Ru4Pt2NiAl7 in P4mm, -0.8% uniaxial strain along [110]; DFT-r2SCAN; D(E) averaged from about 0.4 eV below to about 0.4 eV above E_F 0.416 states/eV per atom; strain energy per atom 0.833 meV/atom; uniaxial stress (tension positive) -2.493 GPa
PbAg2Te3 in #9; DFT-PBE; D(E) averaged from about 0.4 eV below to about 0.4 eV above E_F 0.485 states/eV per atom
Fe2Y in #194, no spin; DFT-PBE; D(E) averaged from about 0.4 eV below to about 0.4 eV above E_F 1.719 states/eV per atom
TlSbSTe in #25; rVV10 (remark: doubtful); D(E) averaged from about 0.4 eV below to about 0.4 eV above E_F 0.494 states/eV per atom